DFT results

Rh5HfSc2B2 (#127); r2SCAN meta-GGA; R at λ = 450 nm: 42 %; R at λ = 550 nm: 43 %; R at λ = 633 nm: 47 %; R at λ = 650 nm: 48 %
Pd15Y4Sb (#123); r2SCAN meta-GGA; R at λ = 450 nm: 57 %; R at λ = 550 nm: 49 %; R at λ = 633 nm: 46 %; R at λ = 650 nm: 47 %
Pt3RhCa2As4 (#115); r2SCAN meta-GGA; R at λ = 450 nm: 35 %; R at λ = 550 nm: 47 %; R at λ = 633 nm: 59 %; R at λ = 650 nm: 62 %
BaScV2O8 (P-3m1); r2SCAN meta-GGA; R at λ = 450 nm: 10 %; R at λ = 550 nm: 10 %; R at λ = 633 nm: 9 %; R at λ = 650 nm: 9 %
RuSc2Si2 (#127); r2SCAN meta-GGA; R at λ = 450 nm: 50 %; R at λ = 550 nm: 45 %; R at λ = 633 nm: 48 %; R at λ = 650 nm: 48 %
HgCsBr3 (#221); r²SCAN+rVV10; R at λ = 450 nm: 17 %; R at λ = 550 nm: 15 %; R at λ = 633 nm: 15 %; R at λ = 650 nm: 15 %
W2TiScC3 (#8); r2SCAN meta-GGA; R at λ = 450 nm: 47 %; R at λ = 550 nm: 50 %; R at λ = 633 nm: 49 %; R at λ = 650 nm: 48 %
Sn4PtNiCa2 (#38); r2SCAN meta-GGA; R at λ = 450 nm: 51 %; R at λ = 550 nm: 52 %; R at λ = 633 nm: 52 %; R at λ = 650 nm: 52 %
B2 AgSc; r2SCAN meta-GGA; R at λ = 450 nm: 38 %; R at λ = 550 nm: 31 %; R at λ = 633 nm: 43 %; R at λ = 650 nm: 46 %
HfY2K3S6 (#12); r2SCAN meta-GGA; R at λ = 450 nm: 17 %; R at λ = 550 nm: 15 %; R at λ = 633 nm: 12 %; R at λ = 650 nm: 12 %
La2ZnSi (Fm-3m); r2SCAN meta-GGA; R at λ = 450 nm: 62 %; R at λ = 550 nm: 54 %; R at λ = 633 nm: 51 %; R at λ = 650 nm: 52 %
ZnIr3Sc2 (#164); r2SCAN meta-GGA; R at λ = 450 nm: 43 %; R at λ = 550 nm: 52 %; R at λ = 633 nm: 57 %; R at λ = 650 nm: 59 %
Ni2Sc3Ge3 (#63); r2SCAN meta-GGA; R at λ = 450 nm: 44 %; R at λ = 550 nm: 47 %; R at λ = 633 nm: 48 %; R at λ = 650 nm: 48 %
francium phosphide (Fr3P) (#194); r²SCAN+rVV10; R at λ = 450 nm: 29 %; R at λ = 550 nm: 28 %; R at λ = 633 nm: 24 %; R at λ = 650 nm: 24 %
Al9Zn2Y3 (#71); r2SCAN meta-GGA; R at λ = 450 nm: 61 %; R at λ = 550 nm: 62 %; R at λ = 633 nm: 61 %; R at λ = 650 nm: 61 %
Ti8CN4 (#115); r2SCAN meta-GGA; R at λ = 450 nm: 50 %; R at λ = 550 nm: 51 %; R at λ = 633 nm: 55 %; R at λ = 650 nm: 56 %
Al2Ga2Eu (#139); r2SCAN meta-GGA; R at λ = 450 nm: 59 %; R at λ = 550 nm: 55 %; R at λ = 633 nm: 50 %; R at λ = 650 nm: 50 %
InAgAu2 (#119); r2SCAN meta-GGA; R at λ = 450 nm: 75 %; R at λ = 550 nm: 77 %; R at λ = 633 nm: 79 %; R at λ = 650 nm: 79 %
CoMgSc2C (#123); r2SCAN meta-GGA; R at λ = 450 nm: 51 %; R at λ = 550 nm: 46 %; R at λ = 633 nm: 47 %; R at λ = 650 nm: 47 %
Bi4GaSr4 (#137); r²SCAN+rVV10; R at λ = 450 nm: 37 %; R at λ = 550 nm: 36 %; R at λ = 633 nm: 33 %; R at λ = 650 nm: 32 %
La2Nb3Si4 (P21/c); r2SCAN meta-GGA; R at λ = 450 nm: 48 %; R at λ = 550 nm: 49 %; R at λ = 633 nm: 49 %; R at λ = 650 nm: 49 %
ZrSc2Se4 (#12); r2SCAN meta-GGA; R at λ = 450 nm: 28 %; R at λ = 550 nm: 20 %; R at λ = 633 nm: 23 %; R at λ = 650 nm: 25 %
RhMg3La (#11); r2SCAN meta-GGA; R at λ = 450 nm: 56 %; R at λ = 550 nm: 61 %; R at λ = 633 nm: 63 %; R at λ = 650 nm: 63 %
AgZr2Sc (#51); r2SCAN meta-GGA; R at λ = 450 nm: 56 %; R at λ = 550 nm: 61 %; R at λ = 633 nm: 59 %; R at λ = 650 nm: 59 %
Hg2TeSe (#160); r²SCAN+rVV10; R at λ = 450 nm: 31 %; R at λ = 550 nm: 36 %; R at λ = 633 nm: 38 %; R at λ = 650 nm: 38 %
In5Ge (#65); r2SCAN meta-GGA; R at λ = 450 nm: 87 %; R at λ = 550 nm: 87 %; R at λ = 633 nm: 87 %; R at λ = 650 nm: 87 %
Rh12CaB6 (#166); r2SCAN meta-GGA; R at λ = 450 nm: 56 %; R at λ = 550 nm: 57 %; R at λ = 633 nm: 60 %; R at λ = 650 nm: 61 %
AlCuPdMg3Y3 (#174); r2SCAN meta-GGA; R at λ = 450 nm: 56 %; R at λ = 550 nm: 65 %; R at λ = 633 nm: 62 %; R at λ = 650 nm: 60 %
Ru5FeTi6 (#71); r2SCAN meta-GGA; R at λ = 450 nm: 62 %; R at λ = 550 nm: 60 %; R at λ = 633 nm: 58 %; R at λ = 650 nm: 58 %
Bi3Ni4La4Sb5 (#115); r²SCAN+rVV10; R at λ = 450 nm: 41 %; R at λ = 550 nm: 51 %; R at λ = 633 nm: 44 %; R at λ = 650 nm: 44 %
In2Au3Pd2 (#12); r2SCAN meta-GGA; R at λ = 450 nm: 51 %; R at λ = 550 nm: 57 %; R at λ = 633 nm: 68 %; R at λ = 650 nm: 69 %
SrLa2Ir (R-3m); r2SCAN meta-GGA; R at λ = 450 nm: 29 %; R at λ = 550 nm: 39 %; R at λ = 633 nm: 59 %; R at λ = 650 nm: 61 %